Computed values

With r²SCAN+DMFT at 600 K with a fixed double counting, paramagnetic, from the conductivity under 0.5 eV, we obtain for MnFeSi2 (space group Fm-3m, no. 225) an effective plasma frequency ω_p from the DMFT optical spectral weight below 0.5 eV of 5.01 eV.
Calculations on Mn2CrO6 (space group P42/mnm) (double counting: following, bands: pbesol, kelvin: 600, wavelength: 633) with PBEsol+DMFT at 600 K with a U on the anions, paramagnetic, from the conductivity under 0.5 eV (remark: as a metal, which may be false) yield an effective plasma frequency ω_p from the DMFT optical spectral weight below 0.5 eV of 0.80 eV.